First-principles data

crystal; symmetry; method; r2SCAN refractive index; Δn (r2SCAN)
SbAsO3; Pca2_1; r2SCAN, on the structure from r2SCAN+rVV10, of the electrons alone, at long wavelengths; 2.068; 0.193
LiPb3BiO5; Cm; r2SCAN, on the structure from HSE06, of the electrons alone, at long wavelengths; 2.087; 0.183
BiHg2BeF7; Cc; r2SCAN, on the structure from HSE06, of the electrons alone, at long wavelengths; 1.726; 0.267
MgSbAs; I2_12_12_1; r2SCAN, on the structure from r2SCAN+rVV10, of the electrons alone, at long wavelengths; 3.402; 0.199
NaPt2Se3; R-3m; r2SCAN, on the structure from r2SCAN+rVV10, of the electrons alone; 3.270; 1.058
LiPa7As4S12; P1; r2SCAN, on the structure from r2SCAN, of the electrons alone, at long wavelengths; 3.649; 0.247